Simulation summary

Formula  Symmetry  Case  Theory  Remark  Result
MgCdZn6O8  P3m1  neutral Cd-on-Zn antisite (site 2 of 2), 32-atom cell, from the pure elements  r2SCAN meta-GGA  -  formation energy 1.26 eV
Ga₂Ge₂O₇  P2₁/c, no. 14  -  MACE-MPA-0 (machine-learned potential)  -  shear modulus (Hill average) 49.94 GPa; Young's modulus (Hill average) 127.9 GPa; Poisson's ratio (Hill average) 0.280; longitudinal speed of sound in a polycrystal 5.823 km/s; transverse speed of sound in a polycrystal 3.218 km/s; elastic Debye temperature 461.0 K
Au₆InSn₃  Cmc2₁, no. 36  (110) surface plane, film thickness 13.9 Å  DFT (PBEsol)  -  surface energy 0.60 J/m2
MnPt2Zn8  Immm  -  optB88-vdW  not the ground state  magnetic moment 0.26 μB/atom
Ag₄Al₇Ca₃  P1̄, no. 2  point defect Oᵢ (q = 0), simulation box of 28 atoms  v2-sregTM  -  density of states within about 0.4 eV of the Fermi level 0.374 states/eV per atom
Ge7Si5C4  P1  P substituting for C (site 1 of 4), 1 in 8  r2SCAN meta-GGA  -  lattice constant a 3.607 Å; lattice constant b 6.294 Å; lattice constant c 12.25 Å; mean distance from the doped site to its nearest neighbour 1.902 Å; change in volume per atom 3.984 %
tantalum(IV) selenide (TaSe₂)  -  point defect Nb_Ta in a sheet, 1-in-12 replacement  OFR2  doubtful: a reported test of magnetic order or of stability may not show what is said of it  calculated gap between filled and empty levels 0.022 eV
MgSc₄Y  P4/mmm, no. 123  point defect La_Y, 1-in-4 replacement  SG4  -  density of states within about 0.4 eV of the Fermi level 1.613 states/eV per atom
GaGeSb  R3̄m, no. 166  (101̄1) surface plane, film thickness 14.5 Å  r²SCAN+D3(BJ)+SOC  doubtful: it includes the strain energy of another functional's geometry  surface energy 0.80 J/m2
4H-GeC  P63mc  neutral Ge vacancy (site 1 of 2), 32-atom cell  DFT (PBEsol)  doubtful  net spin moment of the cell 0.438 μB; largest spin moment on one atom 0.229 μB
In₂TiZn  P4/mmm, no. 123  point defect Cd_Zn, 1-in-8 replacement  r2SCAN meta-GGA  -  lattice constant a 4.258 Å; lattice constant c 4.139 Å; mean distance from the doped site to its 12 nearest neighbours 3.021 Å; change in volume per atom 1.147 %
Fe₃Pd₅  Cmmm, no. 65  -  optPBE-vdW  -  magnetic moment 1.32 μB/atom
AgGaO2  Pna21  (010) surface, 14.2 Å film  r²SCAN+rVV10+SOC  doubtful: it includes the strain energy of another functional's geometry  surface energy 1.37 J/m2
Ti3In3Al2  P-62m  -  MS0  -  density of states within about 0.2 eV of the Fermi level 0.781 states/eV per atom
Cd₃Se₄Te₄Zn₅  R3m, no. 160  -  DFT (PBEsol)  doubtful: it relaxed to a cell whose proportions differ from the given one's by over 8%  calculated gap between filled and empty levels 0.031 eV
AgAlBaGa₂  C2, no. 5  -  r2SCAN meta-GGA  -  volume 22.9 Å³/atom
AgBaGa₆  P4/mmm, no. 123  point defect V_Ag (q = 0), simulation box of 32 atoms  r²SCAN+D3(BJ)  doubtful: the average over energy may be far from the value at the Fermi level itself, and can even change the other way  density of states within about 0.4 eV of the Fermi level 0.285 states/eV per atom
elemental chromium (Cr)  Pm3̄n, no. 223  point defect Be_Cr (12-fold site), 1-in-32 replacement  DFT (PBEsol)  -  density of states within about 0.4 eV of the Fermi level 0.842 states/eV per atom
CuNiPt₂Ti₂Zn₂  P4̄m2, no. 115  point defect V_Zn (q = 0), 32-atom supercell, referenced to the pure elements  OFR2  doubtful: it includes the strain energy of another functional's geometry  formation energy 1.85 eV
NaCl-type neptunium monoselenide  -  -  DFT (PBEsol)  -  volume 23.0 Å³/atom
Cd₂Pb₂Se₅Sn  R3̄m, no. 166  (100) surface plane, film thickness 10.7 Å  DFT (PBEsol)  -  ionization potential 4.40 eV
NbAu2  P6/mmm  -  DFT (PBEsol)  -  density of states within about 0.4 eV of the Fermi level 0.371 states/eV per atom
CuMnNi₂  I4/mmm, no. 139  -  PET-OMat-S (machine-learned potential)  -  volume 11.5 Å³/atom
Al₃InP₂Sb₂  R3m, no. 160  (112̄0) surface plane, film thickness 10.5 Å  HSE06 hybrid DFT  -  surface energy 0.59 J/m2
tungsten dioxydifluoride (WO₂F₂)  -  point defect Nb_W in a sheet, 25% Nb substitution  HISS  doubtful  calculated widest gap near the Fermi level 2.577 eV
Al₃In₂P₄Sb  R3m, no. 160  (112̄0) surface plane, film thickness 8.2 Å  r2SCAN meta-GGA  -  surface energy 0.71 J/m2
AuIn₂  Fm3̄m, no. 225  -  HISS  -  density of states within about 0.4 eV of the Fermi level 0.262 states/eV per atom
Co₃Ga  I4/mmm, no. 139  (100) surface plane, film thickness 3.6 Å  r2SCAN meta-GGA  -  mean distance to the nearest neighbour 2.478 Å; distance between the film's outermost nuclei 1.960 Å; shortest distance between two atoms 2.463 Å
Al₂Ni₃Ru₂Si₃  Amm2, no. 38  -  r2SCAN meta-GGA  doubtful: the cell and its end members may not have kept one structure  energy of mixing from Ru2Ni3Al5 and Ru2Ni3Si5 in the Cmmm structure -69.94 meV/atom
AsBePSn  Cc, no. 9  point defect B_Be, 1-in-8 replacement  DFT (PBEsol)  -  substitution energy 1.39 eV
Ag₂Pt₃W  P4/mmm, no. 123  -  DFT (PBEsol)  -  volume 15.5 Å³/atom
Nb₂Ta₅Ti  I4/mmm, no. 139  point defect Ta_Nb (q = 0), simulation box of 32 atoms  WC  -  density of states within about 0.4 eV of the Fermi level 1.431 states/eV per atom